First-principles data

With r²SCAN, we obtain for the (11-20) FeIr2 surface in P-3m1 (slab thickness = 6.7 Å) a mean distance to the nearest neighbour of 2.540 Å, a distance between the film's outermost nuclei of 5.251 Å and a shortest distance between two atoms of 2.506 Å.